Computed values

At the binary-encounter-Bethe (BEB) theory on G0W0 levels//ωB97X-D3(BJ) level, gaseous Si(CF3)Cl3 (name: trichloro(trifluoromethyl)silane) (remark: this method missed its lab check) shows a peak total electron-impact ionization cross section of 16.4 Å².

According to binary-encounter-Bethe (BEB) theory on G0W0 levels//ωB97X-D3(BJ), gaseous Ge(OMe)3 (name: trimethoxogermanium) (remark: this method missed its lab check) has a peak total electron-impact ionization cross section of 17.8 Å².

At the binary-encounter-Bethe (BEB) theory on G0W0 levels//ωB97X-D3(BJ) level, gaseous Mo(PMe3)2 (name: bis(trimethylphosphine)molybdenum) (remark: not checked against measurements) shows a peak total electron-impact ionization cross section of 40.7 Å² and an electron energy at the peak of the ionization cross section of 59 eV.

At the binary-encounter-Bethe (BEB) theory on G0W0 levels//ωB97X-D3(BJ) level, gaseous WO2I2 (name: diiododioxotungsten) (remark: not checked against measurements) shows a peak total electron-impact ionization cross section of 17.2 Å² and an electron energy at the peak of the ionization cross section of 68 eV.

According to binary-encounter-Bethe (BEB) theory on G0W0 levels//ωB97X-D3(BJ), gaseous Al(CF3)3 (name: tris(trifluoromethyl)aluminium) (remark: this method missed its lab check) has a peak total electron-impact ionization cross section of 17.0 Å².

At the binary-encounter-Bethe (BEB) theory on Hartree-Fock orbitals with an ωB97M-V threshold level, gaseous GaMe2(SiCl3) (name: dimethyl(trichlorosilyl)gallium) (remark: this method missed its lab check) shows a peak total electron-impact ionization cross section of 20.4 Å².

According to binary-encounter-Bethe (BEB) theory on G0W0 levels//ωB97X-D3(BJ), gaseous [TaCl5]2 (name: tantalum pentachloride dimer) (remark: not checked against measurements) has a peak total electron-impact ionization cross section of 42.2 Å² and an electron energy at the peak of the ionization cross section of 69 eV.

According to binary-encounter-Bethe (BEB) theory on G0W0 levels//ωB97X-D3(BJ), gaseous Ge(dmamp)2 (name: bis(1-dimethylamino-2-methyl-2-propoxo)germanium) (remark: this method missed its lab check) has a peak total electron-impact ionization cross section of 48.5 Å².

According to binary-encounter-Bethe (BEB) theory on Hartree-Fock orbitals with an ωB97M-V threshold, gaseous AlCl2(AsH3) (name: (arsine)dichloroaluminium) (remark: this method missed its lab check) has a peak total electron-impact ionization cross section of 14.4 Å².

According to binary-encounter-Bethe (BEB) theory on Hartree-Fock orbitals with an ωB97M-V threshold, gaseous VH(OEt)3 (name: triethoxohydridovanadium) (remark: not checked against measurements) has a peak total electron-impact ionization cross section of 23.4 Å² and an electron energy at the peak of the ionization cross section of 84 eV.

At the binary-encounter-Bethe (BEB) theory on Hartree-Fock orbitals with an ωB97M-V threshold level, gaseous V(NHMe)4 (name: tetrakis(methylamido)vanadium) (remark: not checked against measurements) shows a peak total electron-impact ionization cross section of 24.4 Å² and an electron energy at the peak of the ionization cross section of 78 eV.

At the binary-encounter-Bethe (BEB) theory on G0W0 levels//ωB97X-D3(BJ) level, gaseous VO(OH)2 (name: dihydroxooxovanadium) (remark: not checked against measurements) shows a peak total electron-impact ionization cross section of 9.21 Å² and an electron energy at the peak of the ionization cross section of 95 eV.